First-principles data

Ta2NbW4 (Cm, no. 8); HSE12s; average DOS within approximately ±0.4 eV of the Fermi level: 0.579 states/eV per atom
L10 NbIr, bismuth substituting for niobium, 1 in 16; GGA-PBEsol; average DOS within approximately ±0.4 eV of the Fermi level: 0.762 states/eV per atom
D019 MoIr3; DFT-LDA; average DOS within approximately ±0.4 eV of the Fermi level: 0.630 states/eV per atom
Ru3CuAl8 (Immm, no. 71); BEEF-vdW; average DOS within approximately ±0.4 eV of the Fermi level: 0.256 states/eV per atom
Mg2La8In (C2/m, no. 12); r²SCAN+SOC; average DOS within approximately ±0.4 eV of the Fermi level: 1.077 states/eV per atom
SrLa3Ti4O12 (Pmm2, no. 25), fluorine substituting for oxygen (site 2 of 6), 1 in 24; r²SCAN; average DOS within approximately ±0.4 eV of the Fermi level: 0.419 states/eV per atom
Ca3Au2Zn9 (C2/m, no. 12), neutral gold antisite on the calcium site (next to 2 Au and 14 Zn), 28-atom cell; r²SCAN+SOC; average DOS within approximately ±0.4 eV of the Fermi level: 0.352 states/eV per atom
A15 trichromium silicide, manganese substituting for silicon, 1 in 8; r²SCAN; average DOS within approximately ±0.4 eV of the Fermi level: 0.674 states/eV per atom; spin polarisation in the vicinity of the Fermi level: 1.70 %; net μ_spin per cell: 2.74 Bohr magnetons; largest atomic spin magnetic moment: 2.736 Bohr magnetons